Calculations on trigonal Cs₂TcF₆ in P-3m1, No. 164 with AM05 yield a density of states within about 0.4 eV of the Fermi level of 0.933 states/eV per atom.